Simulation summary

crystal & symmetry & method & volume [Å³/atom] \\
\hline
Cd3PbS4 & Pm-3m & DFT-PBEsol & 21 \\